First-principles data

Ga3AlN4 (space group P3m1), (0001) plane strained biaxially by +0.5%; GLLB-SC; direction-averaged hole mass mh (harmonic mean) 0.551 mₑ
HfTi3O8 (space group Cm), (100) plane strained biaxially by +2%; PBE; direction-averaged hole mass mh (harmonic mean) 1.341 mₑ
LuAl3O6 (space group R3); PBEsol (remark: doubtful); direction-averaged hole mass mh (harmonic mean) 2.181 mₑ
BaTiO2S (space group P4/mmm); PBEsol; direction-averaged hole mass mh (harmonic mean) 0.575 mₑ; G_Hill 73.95 GPa; Hill Young's modulus EH 185.3 GPa; C11 235.6 GPa; C12 155.5 GPa
ZrSn3S8, sheet, -2.4% biaxial strain in its plane; PBE; direction-averaged hole mass mh (harmonic mean) 0.351 mₑ; strain energy per atom 12.59 meV/atom; avg. in-plane σ2D (tension > 0) -2.223 N/m
In3AlP2As2 (space group Cm), (100) plane strained biaxially by +1.5%; PBEsol; direction-averaged hole mass mh (harmonic mean) 0.104 mₑ; strain energy per atom 4.384 meV/atom; mean in-plane normal stress in the tension-positive convention 1.978 GPa
Mg3Zn3S5Se (space group P3m1), under uniaxial strain of -1.5% in the [11-20] direction; PBE; direction-averaged hole mass mh (harmonic mean) 0.446 mₑ; strain energy per atom 1.158 meV/atom; σ (uniaxial, tension positive) -1.068 GPa
KCO2 (space group Pbam); PBEsol (remark: doubtful); direction-averaged hole mass mh (harmonic mean) 2.963 mₑ